When an aluminum atom occupying a silicon lattice site (Al$_\text{Si}$) in CuInSiS$_{4}$ in I$\bar{4}$ is calculated with r2SCAN with HSE06 band edges, the unpaired-spin count for q = 0 is 1 and the unpaired-spin count for q = -1 is 0.00.
We ran HSE06 on Al on C's site in C in Fd-3m and found that its (0/+) defect level above the top of the valence band is 0.09 eV, its (0/+) defect level below the bottom of the conduction band is 5.22 eV, its (−/0) defect level above the top of the valence band is 0.88 eV and its (−/0) defect level below the bottom of the conduction band is 4.43 eV.
We ran HSE06 on the (010) surface of Ga7AlO12 in P-1 (ending in O over Ga, O, Ga, 2 O, Ga, O, Ga, O, O and Al, from the bulk band edges) and found that its E$_{vac}$ − E$_{CBM}$ is 4.3 eV.
When an aluminum atom occupying a zinc lattice site (Al$_\text{Zn}$) in LiNbO3-type ZnTiO$_{3}$ in R3c is calculated with r2SCAN with HSE06 band edges (remark: further charges may be stable), the emission FWHM at room temperature for hole capture in charge state 0 is 0.60 eV.